HSE06 run on cubic SnO2 (No. 205) finished: calculated E_g (direct) = 2.68 eV, bandgap calculated with spin–orbit coupling (SOC) = 2.57 eV; vs experimental value: SnO2 (phase not stated): band gap = 3.6 eV (macroscopic bulk); SnO2 (tetragonal, P42/mnm): band gap = 3.6 eV
HSE06 run on Ba2TiO3(O2) (P212121) finished: calculated E_g (direct) = 5.78 eV, bandgap calculated with spin–orbit coupling (SOC) = 5.74 eV
r2SCAN+rVV10 run on CsAsSeS5 (Pmn21) finished: calculated E_g (direct) = 2.17 eV
HSE06 run on hexagonal Tl3VO4 (No. 173) finished: calculated E_g (direct) = 3.85 eV, bandgap calculated with spin–orbit coupling (SOC) = 3.29 eV
r2SCANh run on cubic Cu4TiTe4 (No. 215) finished: calculated E_g (direct) = 1.70 eV, bandgap calculated with spin–orbit coupling (SOC) = 1.58 eV, density = 6.28 g/cm3
HSE06 run on CaAu2HfO4 (P2/m) finished: calculated E_g (direct) = 3.10 eV, bandgap calculated with spin–orbit coupling (SOC) = 2.82 eV
HSE06 run on tetragonal K5(CN2)2Br (No. 139) finished: calculated E_g (direct) = 4.18 eV, bandgap calculated with spin–orbit coupling (SOC) = 3.77 eV
HSE06 run on cubic Be6SiCl4F12 (No. 217) finished: calculated E_g (direct) = 7.98 eV
HSE06 run on AgTiNbO5 (P21/m) finished: calculated E_g (direct) = 3.62 eV
HSE06 run on tetragonal Cs2HgSnTe4 (No. 121) finished: calculated E_g (direct) = 1.82 eV
HSE06 run on scheelite-type BaWO4 (I41/a) finished: calculated E_g (direct) = 6.39 eV, bandgap calculated with spin–orbit coupling (SOC) = 6.29 eV
HSE06 run on B2O3 (P1) finished: calculated E_g (direct) = 7.85 eV
HSE06 run on orthorhombic Zn5In4As4Te5 (No. 36) finished: calculated E_g (direct) = 1.07 eV
HSE06 run on tetragonal ordered Ge0.1Si0.9 (No. 82) finished: calculated E_g (direct) = 1.81 eV, bandgap calculated with spin–orbit coupling (SOC) = 1.09 eV, density = 2.65 g/cm3, energy above the lowest-energy combination of other phases = 5 meV/atom
HSE06 run on orthorhombic Gd2GaTaO7 (No. 74) finished: calculated E_g (direct) = 4.74 eV
HSE06 run on CuInSiS4 (I-4) finished: calculated E_g (direct) = 2.80 eV, bandgap calculated with spin–orbit coupling (SOC) = 2.72 eV